First-principles data

Task: estimate the r²SCAN on HSE06 geometries result for P at the O position (P(O)) in monoclinic HfO2 (charge +2, spin 1/2, on the O site with 3 Hf at a mean 2.08 Å, about C1 symmetry, nucleus: O with 1 P at 1.69 Å and 3 Hf at 2.20 to 2.26 Å, 1.69 Å from the atom with the most spin) (remark: this charge is never the stable one).
Answer: quadrupole coupling eQVzz/h of ¹⁷O -4.86 MHz and net spin on the atom (in its Voronoi cell) 0.067 electrons